{"compound": "KMgH3", "space_group": "Pm-3m", "system": "reaction: emptying_H2", "method": "the RPA on a reaction (on r²SCAN's orbitals)", "RPA mean reaction energy for full H2 release [eV per molecule]": 1.23}
{"compound": "RuLiRb2H6", "space_group": "No. 164", "method": "the RPA on a reaction (on r²SCAN's orbitals, with some energies from r²SCAN)", "remark": "from its rivals", "RPA mean reaction energy for full H2 release [eV per molecule]": 0.96}
{"compound": "cubic K2SiH6", "space_group": "Fm-3m", "method": "the RPA on a reaction (on r²SCAN's orbitals, with some energies from r²SCAN)", "remark": "with the correction of another form of a product", "RPA mean reaction energy for full H2 release [eV per molecule]": 0.63}
{"compound": "Ba2Mg3H10", "space_group": "C2/m", "method": "the RPA on a reaction (on r²SCAN's orbitals, with some energies from r²SCAN)", "remark": "with the correction of another form of a product", "RPA mean reaction energy for full H2 release [eV per molecule]": 1.31}
{"compound": "AlMgLiH6", "space_group": "No. 173", "system": "reaction: emptying_H2", "method": "the RPA on a reaction (on r²SCAN's orbitals, with some energies from r²SCAN)", "remark": "from its rivals", "RPA mean reaction energy for full H2 release [eV per molecule]": 0.65}